Formula & Symmetry & System & Theory & Remark & Result \\
\hline
AgCuS6 & C2/m & - & r2SCAN+D4 & - & DOS near EF (about ±0.2 eV) 0.328 states/eV per atom \\
cubic Bi2 Ni1(110) surface & Pa-3, No. 205 & 9.2-Å-thick slab & DFT-r2SCAN & - & DOS near EF (about ±0.2 eV) 0.517 states/eV per atom \\
NiCuAl2 & P4/mmm & - & LDA (VWN) & - & DOS near EF (about ±0.2 eV) 0.233 states/eV per atom; mean Fermi velocity ⟨vF⟩ 9.093 10⁵ m/s \\
tetragonal Au1 Zr1 & P4/mmm, No. 123 & - & DFT-r2SCAN & - & DOS near EF (about ±0.2 eV) 1.063 states/eV per atom; mean Fermi velocity ⟨vF⟩ 5.258 10⁵ m/s \\
silver(II) fluoride (AgF₂) & - & slab model of the (010) surface, roughly 11 Å in thickness, outermost F sites occupied by Br & optB88-vdW & doubtful & DOS near EF (about ±0.2 eV) 0.565 states/eV per atom \\
Mn1 Pd1 Te4 & - & slab model of the (010) surface, t_film ≈ 8 Å, surface ∥ parent {11-20}_hex, Cd replacing the outermost Mn & DFT-PBEsol & - & DOS near EF (about ±0.2 eV) 0.500 states/eV per atom; maximum site-projected spin moment 2.656 μB \\
orthorhombic Rh6 Sc1 Zr5(010) surface & Cmmm, No. 65 & 13.8-Å-thick slab & r2SCAN+SOC & - & DOS near EF (about ±0.2 eV) 0.610 states/eV per atom \\
SrRuGe3 & I4mm & - & DFT-HSE06 & - & DOS near EF (about ±0.2 eV) 0.468 states/eV per atom \\